* TiCoPt (I4mm): r2SCAN meta-GGA largest local moment 1.72 μ_B, saturation magnetization 0.36 T, magnitude of the spin polarization at the Fermi level 36 %, energy of the lowest non-ferromagnetic order relative to the ferromagnetic state 16 meV per magnetic atom
* Pu5AsS4 (I4/m, #87): r2SCAN meta-GGA largest local moment 5.03 μ_B, saturation magnetization 1.39 T, magnitude of the spin polarization at the Fermi level 74 %, energy of the lowest non-ferromagnetic order relative to the ferromagnetic state 13 meV per magnetic atom